According to HSE06, Ni-for-Te substitution in a freestanding 2H-phase MoTe2 monolayer (remark: may be a broken-symmetry spin state; such sites, shapes and spins missed their lab check) has a net spin moment (charge 0) of 0.0 μB. According to HSE06, a Si vacancy near the interface of SiO2 on 4H-SiC(11-20) (5.3 Å into the 4H-SiC from interface 2, at a site bonded to 4 C) (remark: one site in one model) has a net spin moment (charge state -4) of 0.00 μB and a shortest distance across the vacancy, C-C (charge state -4) of 3.31 Å. At the HSE06 level, a missing As atom near the interface of Al2O3 on In0.5Ga0.5As(001) terminated by cations (1.9 Å into the In0.5Ga0.5As from interface 2, the lower cation-terminated (001) face of In0.5Ga0.5As against Al2O3, at a site bonded to 2 Ga + 2 In) (remark: one site in one model) shows a net spin moment (charge state +1) of 0.00 μB and a shortest distance across the vacancy, Ga-In (charge state +1) of 2.74 Å. At the HSE06 level, an adatom of Au on free-standing monolayer antimonene (buckled honeycomb) (remark: such sites, shapes and spins missed their lab check) shows a net spin moment (charge +1) of 0.0 μB, a distance from the Au atom to its nearest neighbour, Sb (charge +1) of 2.76 Å, a height of the Au atom above the sheet's outer atomic plane (charge +1) of 1.30 Å, a Bader charge of the Au atom (charge +1) of -0.23 e, a net spin moment (charge 0) of 1 μB and a distance from the Au atom to its nearest neighbour, Sb (charge 0) of 2.59 Å. According to HSE06, defect complex of an oxygen vacancy and an added chlorine atom near the a-Al2O3/a-InGaZnO4 heterointerface (1.5 Å into the amorphous InGaZnO4 from interface 1) (remark: one site in one model) has a net spin moment (charge state +1) of 0.00 μB, a length of the Cl atom's shortest bond, to Ga (charge state +1) of 2.327 Å and an intrinsic atomic orbital (IAO) charge of the Cl atom (charge state +1) of -0.14 e. At the HSE06 level, a regular Si-Si bond with added F near the interface of nitrided SiO2 on Si(001) (1.2 Å into the Si from interface 1) (remark: one site in one model; the defect moves or rebonds away from this site) shows a net spin moment (charge state 0) of 1 μB, a length of the F atom's shortest bond, to Si (charge state 0) of 1.62 Å, an intrinsic atomic orbital (IAO) charge of the F atom (charge state 0) of -0.54 e and a largest Hirshfeld spin of one atom, on Si (charge state 0) of 0.52 μB. According to HSE06, oxygen vacancy with incorporated nitrogen near the interface of amorphous SiO2 on amorphous InGaZnO4, model 2 (0.5 Å into the amorphous SiO2 from interface 2) (remark: one site in one model) has a net spin moment (charge state +1) of 0.00 μB, a length of the N atom's shortest bond, to O (charge state +1) of 1.531 Å and an intrinsic atomic orbital (IAO) charge of the N atom (charge state +1) of -0.92 e. At the HSE06 level, an Al dangling bond (backed by three N) near the interface of Si3N4 on the polar faces of Al0.25Ga0.75N (0.7 Å into the Al0.25Ga0.75N from interface 1, the metal face, (0001), of Al0.25Ga0.75N against Si3N4) (remark: one site in one model) shows a net spin moment (charge state -1) of 0.00 μB, a length of the Al atom's shortest bond, to N (charge state -1) of 1.983 Å and an intrinsic atomic orbital (IAO) charge of the Al atom (charge state -1) of 0.45 e. At the HSE06 level, an O vacancy near the interface of amorphous HfO2 on amorphous Al2O3 (4.1 Å into the amorphous HfO2 from interface 2, at a site bonded to 3 Hf) (remark: one site in one model) shows a net spin moment (charge state 0) of 0.00 μB and a shortest distance across the vacancy, Hf-Hf (charge state 0) of 3.49 Å. According to HSE06, hydrogen interstitial near the heterointerface of an amorphous HfO2 film on amorphous InGa3Zn2O8 (0.9 Å into the amorphous InGa3Zn2O8 from interface 2, bonded to 1 O at charge +1, bonded to 1 Hf + 2 Zn at charge -1) (remark: one site in one model) has a net spin moment (charge state -1) of 0.00 μB, a length of the H atom's shortest bond, to Zn (charge state -1) of 1.747 Å and an intrinsic atomic orbital (IAO) charge of the H atom (charge state -1) of -0.53 e. According to HSE06, Ge on W's site in free-standing monolayer 2H-WS2 (remark: the spin is unsure; such sites, shapes and spins missed their lab check) has a net spin moment (charge +1) of 3 μB and a net spin moment (charge 0) of 2 μB. According to HSE06, S_Se in free-standing monolayer 1T-SnSe2 (remark: such sites, shapes and spins missed their lab check) has a net spin moment (charge +2) of 0.0 μB, a distance from the S atom to its nearest neighbour, Sn (charge +2) of 2.55 Å, a Bader charge of the S atom (charge +2) of -0.84 e, a net spin moment (charge 0) of 0.0 μB, a distance from the S atom to its nearest neighbour, Sn (charge 0) of 2.59 Å and a Bader charge of the S atom (charge 0) of -0.88 e.